| compound | symmetry | case | theory | result |
|---|---|---|---|---|
| MgGeN2 | P3m1, trigonal | (11-20)-oriented surface, 6.4-Å-thick slab | PBEsol+D3 | ionization potential (IP) 4.92 eV |
| In2TeSe | P4/mmm | - | SevenNet-0 (machine-learned potential) | bulk modulus B 43 GPa |
| ordered Sr2AlTa0.5Nb0.5O6 | I4/mmm, tetragonal | - | WC | calculated band-gap energy 0.65 eV |
| IrPtGe2 | Pmn21 | (100) surface, 7.4 Å film | PBEsol+SOC | workfunction 4.72 eV |